{"compound": "Ga4TeSeS2", "space_group": "Pm", "system": "sheet, 1 layer", "method": "HISS", "remark": "doubtful", "E_vac − E_CBM [eV]": 3.5}
{"compound": "CaCu3Se3 (calcium copper selenide)", "space_group": "R-3, rhombohedral", "system": "magnesium replacing calcium, 1 of 4 replaced", "method": "vdW-DF2", "remark": "doubtful: it includes the strain energy of another functional's geometry", "substitutional energy [eV]": 2.0}
{"compound": "Mg3ScNi4 intermetallic", "space_group": "P4/mmm, tetragonal", "system": "(110) surface plane, thickness t = 4.4 Å", "method": "r2SCAN+rVV10", "work function [eV]": 3.5}
{"compound": "Hf2VTe6 (hafnium vanadium telluride)", "space_group": "C2/m, monoclinic", "system": "free-standing 2D crystal, N = 2 layers", "method": "HSE06+D3(BJ)", "remark": "doubtful", "mean density of states in a window of roughly ±0.2 eV centred on EF [states/eV per atom]": 0.165}
{"compound": "ordered Cd0.25Hg0.25Zn0.5Se", "space_group": "Pmm2, orthorhombic", "system": "neutral missing cadmium atom, 32 atoms per supercell, pure elements as reference", "method": "SevenNet-l3i5 (machine-learned potential)", "formation enthalpy [eV]": 2.5}
{"compound": "Ga3P2As", "space_group": "P63mc", "system": "In substituting for Ga (next to 1 As and 3 P), 1 in 24", "method": "r2SCAN", "a-axis lattice constant [Å]": 3.906, "c-axis lattice parameter [Å]": 19.33, "⟨d⟩ from the doped site to its 4 NNs [Å]": 2.524, "ΔV/V (per-atom volumes) [%]": 1.045}
{"compound": "SrPdRhGe2", "space_group": "I-4m2", "method": "vdW-DF", "mean density of states in a window of roughly ±0.4 eV centred on EF [states/eV per atom]": 0.610}
{"compound": "ZrMnRh2 intermetallic", "space_group": "Fm-3m, cubic", "system": "neutral antisite manganese on the rhodium sublattice, 32-atom host supercell", "method": "EV93", "mean density of states in a window of roughly ±0.4 eV centred on EF [states/eV per atom]": 0.507, "spin polarization P close to the Fermi level [%]": -27.51, "net spin magnetization integrated over the cell [μ_B]": 39.74, "maximum spin magnetic moment on a single atom [μ_B]": 3.924}
{"compound": "Ta4Ir intermetallic", "space_group": "I4/m, tetragonal", "system": "(100) surface plane, thickness t = 3.6 Å", "method": "r2SCAN", "work function [eV]": 3.9}
{"compound": "CaAg2S2 (calcium silver sulfide)", "space_group": "P-3m1, trigonal", "system": "(11-20) surface plane, thickness t = 10.3 Å", "method": "N12-SX", "ionization potential [eV]": 5.1}
{"compound": "V5W4Ru intermetallic", "system": "(101) thin film, approx. thickness: 9 Å, orientation: {510} (parent cubic basis), substitution: Nb for outermost V", "method": "r2SCAN", "calculated band-gap energy [eV]": 0.0}
{"compound": "ordered Cs0.5Rb0.5MgBi", "space_group": "P4mm, tetragonal", "method": "PBEsol+D3(BJ)", "calculated maximum gap around the Fermi energy [eV]": 0.328, "calculated ε(lowest unoccupied) − ε(highest occupied) [eV]": 0.328}
{"compound": "Ni5As", "space_group": "C2/m", "system": "(110) surface, 12.2 Å film", "method": "v2-sregTM", "work function [eV]": 5.0}
{"compound": "Ag3Sn intermetallic", "space_group": "P6_3/mmc, hexagonal", "system": "neutral antisite tin on the silver sublattice, 24-atom host supercell", "method": "PBEsol", "mean density of states in a window of roughly ±0.4 eV centred on EF [states/eV per atom]": 0.273}
{"compound": "FeCoNi6 intermetallic", "space_group": "Cmcm, orthorhombic", "method": "HISS", "maximum spin magnetic moment on a single atom [μ_B]": 3.422}
{"compound": "orthorhombic MgSiN2", "space_group": "Pna21", "system": "Sb substituting for Mg, 6.25% Sb", "method": "HSE06", "calculated maximum gap around the Fermi energy [eV]": 1.517, "calculated ε(lowest unoccupied) − ε(highest occupied) [eV]": 1.517, "net spin magnetization integrated over the cell [μ_B]": 1, "maximum spin magnetic moment on a single atom [μ_B]": 0.199, "experimental value": "undoped MgSiN2 (Pna21): band gap 5.6 eV (X-ray emission and absorption)"}